DFT results

r²SCAN predicts that the SnS-type SnGeSeTe monolayer with an upper Ge–Te sublayer and a lower Sn–Se sublayer (diagonal-displacement phase, variable-cell relaxed) (remark: not checked against measurements) has an energy difference ΔE relative to the polar phase of 31.49 meV per 4-atom cell.
optB86b-vdW on r²SCAN geometries gives calcium on the molybdenum site in molybdenum monocarbide [P-6m2, No. 187] (rich limits from the elemental reference phases or the onset of spontaneous vacancy formation, neglecting secondary compound phases) (remark: not checked against measurements) a solution energy of Ca under Mo-rich conditions, relative to bulk Ca of 4.94 eV and a solution energy of Ca under C-rich conditions, relative to bulk Ca of 4.49 eV.